Calculated properties

## bilayer of GaSe-type GaInS2 (S-Ga-In-S from the bottom) on GaSe in AbbA AccA stacking, stacking sequence read from the bottom up, capital letters denote anions, lattice-matched by strain
HSE06-D3(BJ) on r2SCAN+rVV10 geometries results
remark: not checked against measurements; sensitive to the layer spacing, which this method didn't relax
energy relative to AbbA BaaB stacking: 101.49 meV per unit cell

## bilayer of GaSe-type Ga2SeTe (Se-Ga-Ga-Te from the bottom) on GaSe-type Ga2SeTe (Te-Ga-Ga-Se from the bottom) in AbbA AccA stacking, stacking sequence read from the bottom up, capital letters denote anions
optB86b-vdW results
remark: not checked against measurements; sensitive to the choice of valence shells
energy relative to AbbA BaaB stacking: 79.27 meV per unit cell
interlayer spacing between the facing atomic planes: 3.878 Å

## AbbA CbbC stacking of GaSe-type In2SSe (Se-In-In-S from the bottom) on GaSe-type In2SSe (S-In-In-Se from the bottom), stacking sequence read from the bottom up, capital letters denote anions
HSE06-D3(BJ) on r2SCAN+rVV10 geometries results
remark: not checked against measurements; sensitive to the layer spacing, which this method didn't relax
energy relative to AbbA BaaB stacking: -3.75 meV per unit cell

## an antiparallel bilayer of GaSe-type InS with its upper layer shifted 1/6 of the cell's long diagonal from AbbA AccA stacking, sites lettered from the bottom, anions in capitals, AbbA BaaB is at 1/3
r2SCAN+rVV10 results
remark: not checked against measurements
energy relative to AbbA BaaB stacking: 54.99 meV per unit cell
interlayer spacing between the facing atomic planes: 3.435 Å

## an antiparallel bilayer of GaSe-type AlTe in AbbA CbbC stacking, sites lettered from the bottom, anions in capitals
rev-vdW-DF2 results
remark: not checked against measurements; sensitive to the choice of valence shells
energy relative to AbbA BaaB stacking: -0.79 meV per unit cell
interlayer spacing between the facing atomic planes: 3.452 Å

## bilayer of GaSe-type Ga2SSe (S-Ga-Ga-Se from the bottom) on GaS midway between AbbA BaaB and AbbA CbbC stacking, stacking sequence read from the bottom up, capital letters denote anions, lattice-matched by strain
DFT (LDA) results
remark: not checked against measurements
energy relative to AbbA BaaB stacking: 14.10 meV per unit cell
interlayer spacing between the facing atomic planes: 3.141 Å
electrostatic potential step (vacuum above minus below): 210.7 mV

## bilayer of GaSe-type Ga2SSe (S-Ga-Ga-Se from the bottom) on GaSe-type Ga2SSe (Se-Ga-Ga-S from the bottom) in AbbA AccA stacking, stacking sequence read from the bottom up, capital letters denote anions
DFT (LDA) results
remark: not checked against measurements
energy relative to AbbA BaaB stacking: 56.63 meV per unit cell
interlayer spacing between the facing atomic planes: 3.732 Å

## an antiparallel bilayer of GaSe-type GaTe in AbbA CbbC stacking, sites lettered from the bottom, anions in capitals
r2SCAN+rVV10 results
remark: not checked against measurements
energy relative to AbbA BaaB stacking: 1.42 meV per unit cell